DFT results

[HSE06] Mn (manganese) (Fm-3m, cubic): average DOS within approximately ±0.4 eV of the Fermi level = 0.628 states/eV per atom
[r²SCAN] ikunolite (Bi4S3) (R-3m, rhombohedral): average DOS within approximately ±0.2 eV of the Fermi level = 0.149 states/eV per atom
[HSE06+D3] SrS2O6 (strontium dithionate) (R3, rhombohedral): mean atomic volume = 19.0 Å³ per atom
[PBEsol] Ag3Ti (P63/mmc, hexagonal), under biaxial strain of +2% in the (0001) plane, other dimensions fixed: ⟨dNN⟩ = 2.859 angstrom, shortest center-to-vertex distance in the Ag coordination polyhedron = 2.859 angstrom, d_max from Ag to its first coordination shell = 2.965 angstrom
[r²SCAN] AlGeNi (F-43m, cubic), 16 GPa: lattice parameter a = 5.417 angstrom, density ρ = 6.616 g/cm3, ⟨dNN⟩ = 2.346 angstrom, shortest center-to-vertex distance in the Al coordination polyhedron = 2.346 angstrom, d_max from Al to its first coordination shell = 2.346 angstrom, relative volume variation = -9.025 %
[r²SCAN+rVV10+SOC] AuIn4PtSc6 (I4/mmm, tetragonal): mean atomic volume = 20.9 Å³ per atom
[PBEsol] Cd2CuGaSe4 (I-4, tetragonal) (remark: without LO-TO splitting): highest Γ-point phonon frequency = 241 cm^-1
[LDA] CrHf2Mo3 (R-3m, rhombohedral): average DOS within approximately ±0.4 eV of the Fermi level = 0.639 states/eV per atom